Simulation summary

Crystal  Symmetry  System  Functional  Remark  Result
a-GaZnO (Ga:Zn = 1:2)  -  Zn atom (bonded to 4 O; 3.12 Å from the defect) at interstitial H (charge +1; as a hydroxyl; nearest metals Zn at 2.3 Å, Zn at 2.5 Å, Ga at 2.6 Å, Zn at 2.8 Å and Ga at 2.9 Å)  r²SCAN  not checked against measurements; a learned potential made the glass; includes a lasting rearrangement of the glass; without the cell's charged background, about 0.2 eV higher per unit of positive charge; with the core hole its sign may differ  initial-state Zn 1s core-level binding energy shift relative to the Zn average in the defect-free film -0.27 eV; ΔEB(Zn 1s, initial state) with respect to the same site in the defect-free cell -0.11 eV
single Al adatom at a B-type step on Al(111) with 50% W in the edge row, at every other site  -  -  r2SCAN+rVV10  the added element's arrangement is assumed  distance to the nearest W atom at the step's foot 2.58 angstrom; absolute Hirshfeld spin moment at the foot of the step 0.00 μ_B
4H-SiC  P63mc  Sc on Si's site next to interstitial O, 4H polytype, charge -1, on the Si site with 4 C at 1.88 to 1.89 Å and the C site with 4 Si at 1.89 Å, atom: O with 1 C at 1.41 Å, 1 Si at 1.61 Å and 1 Sc at 2.00 Å, part of the defect  PBEsol ΔSCF on r2SCAN geometries  such values missed their lab check; less sure, as charge may have moved towards the hole  O 1s core-level shift with respect to O_C in the +2 charge state -2.25 eV
amorphous phase of In-Ga-Zn-O with 1:1:2 cation stoichiometry  -  O atom (bonded to 2 Ga and 1 Zn; 3.41 Å from the defect) at an O vacancy (charge +2; the missing O was bonded to 1 Ga and 2 Zn; nearest metals Zn at 2.4 Å, Zn at 2.5 Å, Ga at 3.0 Å, Zn at 3.1 Å and Ga at 3.3 Å)  HSE06 on r2SCAN geometries  such values missed their lab check; a learned potential made the glass  ¹⁷O QCC (C_Q) 5.32 MHz
NH2/NH-terminated β-Si3N4(0001) (6.0 NH2 nm⁻², 6.0 NH nm⁻²)  -  band of the antisymmetric Si-C stretch of CH3 bonded to Si (mixed with the rock of CH3 bonded to Si; 2 modes per cell) at the reacting site after the step N-H* + SiMe3Cl → N-SiMe3* + HCl, 1.5 nm² cell  rev-vdW-DF2  the product may have lower forms  avg. bond length (stretching bonds) 1.884 angstrom
indium monophosphide (InP)  F-43m  Ni_In substitutional defect at a 30° Shockley partial with P core, Burgers vector 1/6⟨112⟩, line along ⟨110⟩, glide plane (111), core structure: glide set, with its core atoms paired along the line, one defect per 16.7 Å of line  r²SCAN  this method missed its lab check in Si; includes the potential of a charged line, which depends on the cell  binding energy to the dislocation in charge state -1 (positive = attractive) 0.49 eV
a-InGaO (In:Ga = 3:1)  -  O atom (bonded to 3 In and 1 Ga; 2.46 Å from the defect) at an O vacancy (charge 0; the missing O was bonded to 2 In and 2 Ga; nearest metals Ga at 1.5 Å, Ga at 1.7 Å, In at 2.5 Å, In at 2.7 Å and In at 3.6 Å)  LAK on r2SCAN geometries  such values missed their lab check; a learned potential made the glass  ¹⁷O QCC (C_Q) -2.02 MHz
normal Si-O bond close to the Si(001)/Si4O5N2 interface  -  1.4 Å into the amorphous Si4O5N2 from interface 1, total charge 0, reaction: among the atoms of Si-O + H2O, a step that breaks O-H and forms Si-O and O-H  r²SCAN  one path at one site in one model; not checked against measurements  EIS relative to neutral site + H2O(g) -0.36 eV; relative energy of the final state (zero: separated neutral site and H2O gas molecule) 0.55 eV